When Se on N's site in wurtzite GaN (P63mc) (charge +1) is calculated with r2SCAN meta-GGA, the Se off-centering distance d_off is 0.04 Å.